Simulation summary

Q: What does r2SCAN with spin–orbit coupling give for Rh6Sn5B2 in P-62m, hexagonal (remark: The undoped crystal's own electrons and holes change the coefficient by 10 μV/K or more up to 10²¹ per cm³ at 300 K, up to 10²¹ at 600 K and up to 10²¹ at 900 K, and the second set's often at heavier doping and lower temperature too. Those values hang on the overlap, and on giving electrons and holes the same relaxation time. r2SCAN can close a real gap. HSE06 gives these bands no gap)?
A: The Seebeck coefficient S (undoped, DOS scattering, 300 K) is -4 μV K⁻¹, the Seebeck coefficient S (undoped, DOS scattering, 600 K) is -3 μV K⁻¹ and the Seebeck coefficient S (undoped, DOS scattering, 900 K) is 1 μV K⁻¹.